Computed values

In$_{3}$Se$_{2}$S$_{2}$ (space group C2/m, monoclinic), (010) slab, slab thickness = 7.7 Å
functional: r2SCAN meta-GGA
surface energy γ: 0.2 J m⁻²

ZnRu$_{4}$V$_{3}$ (space group R$\bar{3}$m, rhombohedral), (11$\bar{2}$0) slab, slab thickness = 4.2 Å
functional: HISS
remark: doubtful: it includes the strain energy of another functional's geometry
surface energy γ: 2.9 J m⁻²

Zn$_{2}$Mg (space group C2/c, monoclinic), (001) slab, slab thickness = 4.8 Å
functional: DFT-LDA
remark: doubtful: it includes the strain energy of another functional's geometry
surface energy γ: 0.6 J m⁻²

ScRuSi (space group P-62m), (10-10) surface, 11.9 Å film
functional: HISS+SOC
remark: doubtful: it includes the strain energy of another functional's geometry
surface energy γ: 2.5 J m⁻²

Zn$_{2}$AuY$_{3}$ (space group P$\bar{3}$m1, trigonal), (10$\bar{1}$0) slab, slab thickness = 13.0 Å
functional: DFT (PBEsol)
surface energy γ: 1.3 J m⁻²

GaTaO$_{4}$ (gallium orthotantalate) (space group C2/m, monoclinic), (100) slab, slab thickness = 12.0 Å
functional: MACE-MPA-0 (machine-learned potential)
surface energy γ: 1.5 J m⁻²

In$_{2}$AgNi$_{2}$ (space group P$\bar{3}$m1, trigonal), (0001) slab, slab thickness = 10.4 Å
functional: HISS
remark: doubtful: it includes the strain energy of another functional's geometry
surface energy γ: 1.2 J m⁻²

Mg$_{2}$BaAs$_{2}$ (space group I4/mmm, tetragonal), (100) slab, slab thickness = 12.9 Å
functional: HSE06 hybrid DFT
surface energy γ: 0.9 J m⁻²

Sn$_{2}$In$_{3}$Ni$_{5}$ (space group Cmcm, orthorhombic), (110) slab, slab thickness = 7.9 Å
functional: r2SCAN meta-GGA
surface energy γ: 1.4 J m⁻²

WPtAu (space group P4/nmm), (001) surface, 12.3 Å film
functional: HSE06 hybrid DFT
remark: doubtful: it includes the strain energy of another functional's geometry
surface energy γ: 0.7 J m⁻²

Nb$_{5}$Se$_{4}$ (space group I4/m, tetragonal), (110) slab, slab thickness = 7.0 Å
functional: DFT (PBEsol)
surface energy γ: 0.8 J m⁻²

Sn$_{2}$Ir$_{2}$Ba (space group I4/mmm, tetragonal), (101) slab, slab thickness = 12.5 Å
functional: DFT (PBEsol)
surface energy γ: 1.1 J m⁻²

Cu$_{4}$PdMg$_{5}$ (space group P4/mmm, tetragonal), (110) slab, slab thickness = 4.4 Å
functional: HSE06 hybrid DFT
remark: doubtful: it includes the strain energy of another functional's geometry
surface energy γ: 1.0 J m⁻²

Pb4SnSe4Te (space group Cm), (010) surface, 6.5 Å film
functional: MACE-MPA-0 (machine-learned potential)
surface energy γ: 0.4 J m⁻²

Ti$_{3}$B$_{3}$N (space group Cmcm, orthorhombic), (001) slab, slab thickness = 7.5 Å
functional: HSE06 hybrid DFT
remark: doubtful: it includes the strain energy of another functional's geometry
surface energy γ: 3.5 J m⁻²

MgCa$_{2}$S$_{3}$ (space group P$\bar{3}$m1, trigonal), (10$\bar{1}$0) slab, slab thickness = 10.1 Å
functional: DFT-LDA
remark: doubtful: it includes the strain energy of another functional's geometry
surface energy γ: 1.3 J m⁻²

Al$_{5}$Ga$_{4}$Zn (space group P2/m, monoclinic), (110) slab, slab thickness = 4.1 Å
functional: r2SCAN meta-GGA
surface energy γ: 0.7 J m⁻²

Cd2HgTe3 (space group Imm2), (010) surface, 13.8 Å film
functional: r2SCAN+D3(BJ)-ATM
surface energy γ: 0.3 J m⁻²

ZrHfN$_{2}$ (space group P$\bar{6}$m2, hexagonal), (11$\bar{2}$0) slab, slab thickness = 9.4 Å
functional: DFT (PBEsol)
surface energy γ: 2.8 J m⁻²

IrLi$_{4}$O$_{5}$ (space group I4/m, tetragonal), (100) slab, slab thickness = 9.9 Å
functional: HSE06 hybrid DFT
remark: doubtful: it includes the strain energy of another functional's geometry
surface energy γ: 1.3 J m⁻²

SnMgP (space group P4/nmm, tetragonal), (100) slab, slab thickness = 17.5 Å
functional: SevenNet-0 (machine-learned potential)
surface energy γ: 0.4 J m⁻²

Co$_{2}$C (dicobalt carbide) (space group Pnnm, orthorhombic), (110) slab, slab thickness = 12.2 Å
functional: BEEF-vdW
remark: doubtful: it includes the strain energy of another functional's geometry
surface energy γ: 2.2 J m⁻²

GaVO$_{3}$ (space group P6$_{3}$/mmc, hexagonal), (10$\bar{1}$0) slab, slab thickness = 8.2 Å
functional: SevenNet-0 (machine-learned potential)
surface energy γ: 1.0 J m⁻²

YScIr (space group P-62m), (10-10) surface, 6.1 Å film
functional: HSE06 hybrid DFT
remark: doubtful: it includes the strain energy of another functional's geometry
surface energy γ: 1.3 J m⁻²